Calculated properties

According to CCSD(T)//ωB97X-D3(BJ), the gas-phase dissociative electron attachment e⁻ + La(SiH3)3 → La(SiH3)2⁻ (rearranged) + SiH3 (remark: not checked against measurements) has a 0 K thermochemical threshold energy of 0.53 eV.

At the r2SCAN+rVV10 + spin-orbit coupling level, Ge on Sn's site beside a vacancy of S in free-standing monolayer 1T-SnS2 (remark: such values missed their lab check) shows an ε(2+/+) − E_v of 0.60 eV, an E_c − ε(2+/+) of 1.36 eV, a (+2/+1) charge transition level relative to the vacuum level of -6.51 eV, an ε(+/0) − E_v of 1.02 eV, a donor ionization energy (+/0) of 0.93 eV and a (+1/0) charge transition level relative to the vacuum level of -6.09 eV.

At the RPBE//rev-vdW-DF2 level, Ru(cyclo[CCHCHCHCHCH]) adsorbed on Al-terminated RuAl(100) (remark: the same calculation in rev-vdW-DF2 missed its lab check) shows an E_form (ref. Ru(s), CH4(g), H2(g)) of 8.05 eV.

According to HSE06 on r2SCAN geometries, a Zn atom (bonded to 4 O; 2.33 Å from the defect) at interstitial H (charge -1; as a hydroxyl; nearest metals In at 2.3 Å, Zn at 2.3 Å, In at 2.4 Å, In at 2.5 Å and In at 2.9 Å) in amorphous In-Zn-O with In:Zn = 2:1 (remark: such values missed their lab check; a learned potential made the glass; it may ionize in a larger cell; metals trap two of the electrons, and in HSE06 such forms are almost never as stable as charge +1; includes a lasting rearrangement of the glass) has a nuclear quadrupole coupling constant C_Q of ⁶⁷Zn of 18.1 MHz.

At the HSE06 on r2SCAN geometries level, InAs (F-43m) with C on 6.25% of the In sites (1.1×10²¹ cm⁻³) (periodic array of neutral dopants, at the undoped r2SCAN+rVV10 lattice, no spin-orbit coupling) (remark: not checked against measurements; its carriers are neither clearly free nor bound) shows a shift of the valence band maximum on doping, referenced to the host atomic cores of -0.047 eV, an unfolded weight at the valence band edge E_v of 88 % and a C share of the VB edge of 0.9 %.

According to harmonic transition-state theory on RPBE//rev-vdW-DF2, O2* → 2 O* on the Si-terminated (112) surface of tetragonal MoSi2 with 12.1 preadsorbed O atoms per nm² (slab cell with a surface area of 1.24 nm²) (remark: the surface itself rearranges; the layer rearranges into a higher form than its reference, and a lower one may exist; the layer has a lower arrangement that the search missed; may include a further rebuilding of the surface; the path may rise further; only an estimate, as no saddle converged) has a log10 k_b (s⁻¹ per site, unit coverages) at 300 °C of -21.7.

At the scalar-relativistic MP2 level, a neutral Ti atom interacting with a neutral Cs atom in vacuum (pair energy minus the sum of the isolated-atom energies, lowest state found) (remark: not checked against measurements) shows an interaction energy at a separation of 1.5 Å of 27.68 eV, an interaction energy at a separation of 1.6 Å of 19.27 eV, an interaction energy at a separation of 1.8 Å of 9.229 eV, an interaction energy at a separation of 2 Å of 4.370 eV, an interaction energy at a separation of 2.2 Å of 2.304 eV and an interaction energy at a separation of 2.8 Å of 0.241 eV.

At the B2GP-PLYP-D3(BJ)//ωB97X-D3(BJ) level, the gas-phase dissociation AsClBr2 → AsBr2 + Cl (remark: not checked against measurements) shows a dissociation energy at 0 K of 3.05 eV.

At the r2SCAN+rVV10 level, a vacuum-separated ZrO2 (111) slab containing 2 cation planes and constructed from the non-centrosymmetric orthorhombic structure (space group Pca2_1) (without surface passivation, polar axis along [001]) (remark: not checked against measurements) shows a mean cation–O bond length for 2-coordinate O on the negatively polarized surface of 1.99 Å, a mean net atomic charge from Bader analysis for oxygen bonded to 2 cations on the face at the negative end of the polarisation of -1.24 e, a mean cation–O bond length for 3-coordinate O on the negatively polarized surface of 2.13 Å, a mean net atomic charge from Bader analysis for oxygen bonded to 3 cations on the face at the negative end of the polarisation of -1.33 e, a mean cation–O bond length for 4-coordinate O on the negatively polarized surface of 2.21 Å and a mean net atomic charge from Bader analysis for oxygen bonded to 4 cations on the face at the negative end of the polarisation of -1.34 e.

At the transition-state theory on rev-vdW-DF2//r2SCAN+rVV10 level, the reaction GeH3* + H* → GeH2* + H2(g) (elimination from an adsorbed fragment; the group's H leaves with the other site's H, and its Ge atom bonds to that site) at the two atoms of one dimer (Si-GeH3 and Si-H) on otherwise H-passivated Si(001)-2×1 surface (in-plane supercell area 2.36 nm²) (remark: not checked against measurements; a lower path may exist; the saddle may be that of another motion) shows a log10 k (k in s⁻¹) at 400 °C of -3.0, a log10 k (k in s⁻¹) at 600 °C of 1.2, a log10 k (k in s⁻¹) at 800 °C of 3.8 and a log10 k (k in s⁻¹) at 1000 °C of 5.7.

According to r²SCAN, the phosphorus-silicon pair (P_In–Si_In) in zinc-blende indium phosphide in F-43m, #216 (charge +1, Cs symmetry, atom: the defect's Si, with 4 P as neighbours) (remark: the defect has a further local mode, which wasn't calculated; further local modes may be missing) has a largest principal self-force constant with all other atoms frozen of 15.1 eV/Å², an on-site force constant along the intermediate principal axis (all other atoms fixed) of 11.7 eV/Å² and a smallest eigenvalue of the on-site force-constant matrix with all other atoms held fixed of 10.6 eV/Å².

At the LAK level, Mg2Ru5B4 in Pbam, #55 (relaxed using the r2SCAN functional, c the shortest axis and b the longest) shows a v_F (Fermi-surface average) of 3.65 ×10⁵ m/s.

According to RPBE on rescaled r2SCAN geometries, one additional H atom incorporated in an amorphous WSi2 matrix (in one cell, at the highest saddle of the easiest endless path, with nearby atoms Si 1.74, W 1.81, W 2.24 Å away, without zero-point energy) (remark: not checked against measurements; for H in metallic glasses such barriers are mostly above the measured ones; a learned potential made the glass) has a permeability activation energy E_Φ per atom referenced to H2(g) of 1.17 eV and a diffusion activation energy of 1.04 eV.

According to ωB97M-V//r2SCAN+rVV10, Mo(CO)6 adsorbed on a full inhibitor layer of benzenethiol (bound by PhSH + NH2* → C6H5S* + NH3; 3.4 per nm²) on amorphous Si3N4 with 4.3 NH2 and 4.3 NH per nm² (1.16 nm² cell) (remark: not checked against measurements; one patch of a glass that a learned potential made; the slab has a lower form) has an adsorption energy for molecular (undissociated) adsorption, negative if favorable of -0.54 eV.

According to HSE06 on r2SCAN+rVV10 geometries, a free-standing (010) film of 2 cation layers cut from polar orthorhombic (Pca21) Hf0.5Zr0.5O2 (polar axis c, Hf and Zr in alternate planes, with 2 H2O taken up on each face per 27 Å² cell) (remark: not checked against measurements) has a total energy referenced to the bulk monoclinic (P21/c) crystal and isolated H2O molecules at T = 0 K of 44.7 meV per cation and an energy of the parent bulk crystal relative to the bulk monoclinic (P21/c) phase of 66.5 meV per cation.

According to ωB97X-D3(BJ), gaseous MoMeCl5⁺ (doublet, rearranged, cation of: pentachloro(methyl)molybdenum) has a Mo–C distance of 3.600 Å and a shortest Mo–Cl distance of 2.178 Å.

According to CCSD(T)//ωB97X-D3(BJ), the dissociative attachment process e + SiClI3 → I + SiClI2⁻ in the gas phase (remark: not checked against measurements) has a 0 K thermochemical threshold energy of -0.33 eV.

At the LAK on r2SCAN geometries level, an O atom (bonded to 1 In, 2 Ga and 1 Zn; to 2 Ga and 1 Zn without the defect; 3.46 Å from the defect) at interstitial H (charge -1; as a hydroxyl; nearest metals Ga at 2.5 Å, In at 2.8 Å, Zn at 3.1 Å, Ga at 3.2 Å and Zn at 5.4 Å) in underdense amorphous InGaZnO4 of density 5.24 g/cm³ (remark: such values missed their lab check; a learned potential made the glass; it may ionize in a larger cell; metals trap two of the electrons, and in HSE06 such forms are almost never as stable as charge +1; includes a lasting rearrangement of the glass) shows an oxygen-17 quadrupolar coupling C_Q of -3.76 MHz.

At the PBE0-D3(BJ)//ωB97X-D3(BJ) level, the vapor-phase conversion of MoO2F2 and Si2H6 into MoH(O)2F and SiH3SiH2F by exchange of ligands (remark: not checked against measurements) shows an activation enthalpy at 298 K relative to the separated reactants on the singlet surface of 66.5 kJ mol⁻¹.

According to rev-vdW-DF2, WOCl adsorbate on the silicon-terminated (112) face of tetragonal-phase WSi2 (remark: this method missed its lab check) has an adsorption energy E_ads (negative = bound) of -6.11 eV and an energy of formation from W(s), HCl(g), H2O(g) and H2(g) of -2.04 eV.

According to rev-vdW-DF2, the surface reaction CH3NC(CH3)NCH2_ads → CH3NC(CH3)NCH_ads + H_ads on single-crystal Ru(0001) (remark: this method missed its lab check) has an activation energy from the adsorbed reactant of 0.47 eV and an E_TS relative to the gas-phase reactant of -2.94 eV.

At the r2SCAN + spin-orbit coupling level, L12 Pt3Sn (structure optimized with r2SCAN) (remark: the lattice has imaginary phonons at 295 K in one or more functionals) shows a Sharvin conductance per unit area through the (001) plane of 0.189 ×10¹⁵ S/m², a Sharvin conductance per unit area through the (110) plane of 0.204 ×10¹⁵ S/m² and a Sharvin conductance per unit area through the (111) plane of 0.207 ×10¹⁵ S/m².

According to r²SCAN, V_O with added H near the a-SiO2/a-InGaZnO4 interface (a-SiO2 side of interface 1, d = 5.6 Å) (remark: one site in one model; the passivant doesn't stay bonded at the defect; its depth differs with its charge; not checked against measurements) has a binding energy of H relative to a free H atom (positive if bound), charge state +2 before and after binding of 1.99 eV.

At the LDA level, wurtzite GaN with Li on 2.08% of the cation sites and Zr on 4.17% of the cation sites (stress-free, one quasi-random Ga45Zr2LiN48 cell, uniform polarization reversal through the layered hexagonal structure) (remark: the same calculation in r2SCAN+rVV10 missed its lab check; real films switch at far lower fields) shows an intrinsic switching field from the maximum slope of the energy path, forward of 34.8 MV/cm and a backward-switching intrinsic E_c, from the steepest gradient of the energy–polarization path of 34.6 MV/cm.

According to RPBE on rescaled r2SCAN geometries, an unsupported 1.23-nm-thick nanosheet with (100) faces, made of Ag (silver) in Fm-3m, #225 (6-monolayer film, J ∥ [011], 300 K) (remark: not checked against measurements) has a width-normalized ballistic conductance at ΔE_F = -0.2 eV of 13.3 G₀/nm, a width-normalized ballistic conductance at ΔE_F = -0.1 eV of 13.2 G₀/nm, a width-normalized ballistic conductance at ΔE_F = +0.1 eV of 13.2 G₀/nm and a width-normalized ballistic conductance at ΔE_F = +0.2 eV of 13.6 G₀/nm.

At the PBEsol + spin-orbit coupling + Landauer transport level, the fcc Ir(111) / Mo-terminated A15 Mo3Al(001) junction (bottom-to-top order, 15:4 surface-cell match, maximum strain 1.5%, 14° twist between close-packed rows of successive crystals) (remark: the same calculation in r2SCAN missed its lab check on sharp joins of pure metals; an idealized interface) shows an area-normalized resistance of 1.89 fΩ m², a 1 − T̄ for electrons incident from the lower Ir (T̄ = mean transmission probability) of 81.9 %, a R̄ (incident from the upper Mo3Al) of 40.3 % and a ballistic Landauer conductance per unit area of 0.3239 ×10¹⁵ S/m².

At the HISS level, interstitial H near the interface of Si3N4 on the polar faces of GaN (0.0 Å into the amorphous Si3N4 from interface 2, the N face, (000-1), of GaN against Si3N4, bonded to 1 N at charge +1, bonded to 1 N at charge -1, Fermi level at the VBM of GaN, against H2 molecules) (remark: one site in one model; the defect moves or rebonds away from this site; not checked against measurements) shows a ΔE_f, charge state +1 of -3.17 eV.

According to RPBE, pseudomorphic Ru/Ag(100) (remark: the same calculation in r2SCAN+rVV10 missed its lab check on wetting) has a wetting energy per atom for monolayer 1 (relative to unstrained bulk metal, negative if wetting is favorable) of 2.19 eV, a film growth energy per atom for monolayer 2, referenced to the relaxed bulk metal of -0.38 eV, a film growth energy per atom for monolayer 3, referenced to the relaxed bulk metal of 0.94 eV, a surface energy change Δγ at 1 ML, with the film metal referenced to its bulk of 3.96 J m-2, an average energy per atom to desorb the whole first monolayer as free atoms of 3.78 eV and an energy change per atom on swapping the first monolayer with the substrate's outermost layer of -0.63 eV.

According to HISS + transition-state theory with r2SCAN prefactors, V_O in a-In-Ga-Zn-O (In:Ga:Zn = 5:1:3) (sample #1, 168 atoms) (remark: a learned potential made the glass; not checked against measurements; a lower path may be missing) has a base-10 logarithm of the defect diffusivity in cm²/s at 100 °C in the +2 charge state of -20.3, a base-10 logarithm of the defect diffusivity in cm²/s at 200 °C in the +2 charge state of -16.6, a base-10 logarithm of the defect diffusivity in cm²/s at 300 °C in the +2 charge state of -14.2 and a base-10 logarithm of the defect diffusivity in cm²/s at 400 °C in the +2 charge state of -12.6.

At the rev-vdW-DF2 level, the band of the antisymmetric Si-O stretch of O bonded to two Si (one mode per cell) at the reacting site before the step O-H* + O-SiCl3* → (O)2SiCl2* + HCl (earlier: SiCl4 binds at O-H and loses Cl as HCl) on amorphous SiO2 surface carrying 4.1 × 10¹⁴ OH/cm² (1.5 nm² per periodic cell) (remark: not checked against measurements; one small patch, and a learned potential made the glass) shows an infrared intensity per cell for polarization perpendicular to the surface of 130 km/mol.

At the r2SCAN + spin-orbit coupling + Boltzmann transport with a constant mean free path level, safflorite (cobalt diarsenide) in Pnnm, #58 (relaxed using the r2SCAN functional, c the shortest axis and b the longest) (remark: not checked against measurements) shows a three-axis average of the transverse orbital MR at a field-mean free path product of 100 T nm of 1.1 %, a three-axis average of the transverse orbital MR at a field-mean free path product of 1000 T nm of 31 %, a longitudinal orbital magnetoresistance Δρ/ρ at Bℓ = 100 T nm, averaged over three axes of 0.18 % and a longitudinal orbital magnetoresistance Δρ/ρ at Bℓ = 1000 T nm, averaged over three axes of 8.9 %.

According to r2SCAN+rVV10//rev-vdW-DF2, SiHF3/Ir(111) (remark: the same calculation in rev-vdW-DF2 missed its lab check) has an adsorption energy E_ads (negative = bound) of -0.33 eV and a formation energy relative to HF(g), SiH4(g) and H2(g) of -4.49 eV.